Calculated properties

B on Hf's site in monoclinic HfO2 [P21/c] (charge 0, spin 1/2, about C1 symmetry, nucleus: Hf with 7 O at 2.03 to 2.23 Å, 2.23 Å from the atom with the most spin) was studied in hybrid DFT (HSE06) (remark: the isotropic part lacks core polarization), where its smallest-magnitude principal value of the ¹⁷⁷Hf hyperfine tensor equals -10.1 MHz, its ¹⁷⁷Hf principal hyperfine coupling constant (middle by magnitude) equals -10.1 MHz and its largest-magnitude principal value of the ¹⁷⁷Hf hyperfine tensor equals -12.2 MHz.
O3 adsorbed on fluorinated rutile SnO2(110), with 4.7 terminal F and 4.7 bridging F per nm² (coverage 0.78 per nm², intact) was studied in HSE06-D3//r2SCAN+rVV10 (remark: not checked against measurements; depends on the slab's thickness), where its E_ads (negative for stable adsorption) equals -0.20 eV.